First-principles data

Formula; Symmetry; Method; Remark; ω_max(Γ) [cm^-1]
TaRuRhCu; P4mm, No. 99; DFT-PBEsol; without LO-TO splitting; 233